Calculated properties

A Ga atom (with a share of the trapped electrons; neighbours O at 1.87, 1.93, 1.98 and 2.24 Å; nearest metal In at 2.58 Å; 1.64 Å from the defect) at an O vacancy (charge 0; the missing O was bonded to 1 In, 2 Ga and 1 Zn; nearest metals In at 1.6 Å, Ga at 1.6 Å, Ga at 2.7 Å, Zn at 3.1 Å and Ga at 3.2 Å) in amorphous indium gallium zinc oxide with an atomic ratio of In:Ga:Zn = 3:2:1 was studied in LAK ΔSCF on r²SCAN geometries (remark: not checked against measurements; a learned potential made the glass; the structure isn't a minimum in HSE06), where its core-level Ga 2p binding-energy shift (relative to its element's mean in the defect-free film) equals -0.70 eV.